First-principles data

At the r²SCAN level, monoclinic Bi2 C6 Ti9 [Cm, No. 8] shows a calculated E_gap of 0.00 eV.

According to HSE, rhombohedral Ba3 O4 Sr1 [R3̄m, No. 166] has a calculated E_gap of 3.58 eV.

At the HSE06+D3 level, monoclinic Cs2 Cu1 Li3 Te3 [C2/m, No. 12] shows a calculated E_gap of 1.88 eV.

According to HSE, cubic Bi4 O12 Ru3 [I4̄3d, No. 220] has a calculated E_gap of 1.67 eV.

At the HSE level, triclinic Bi12 O28 Re1 Ta3 [P1, No. 1] shows a calculated E_gap of 1.77 eV.

At the r²SCAN level, LaOCl [R-3m] shows a calculated E_gap of 4.41 eV.

According to HSE06+D3, rhombohedral Lu2 Te3 [R3̄m, No. 166] has a calculated E_gap of 1.20 eV.

At the HSE level, orthorhombic Li10 Lu10 O19 [Imm2, No. 44] shows a calculated E_gap of 1.73 eV.